Calculated properties

Task: estimate the HSE06 hybrid DFT result for YSbO3 (R-3).
Answer: E_f -2.43 eV atom⁻¹

Q: What does r2SCAN meta-GGA give for Ta3Rh3Sb4 (I-43d)?
A: The net spin moment is 0.00 μB/atom.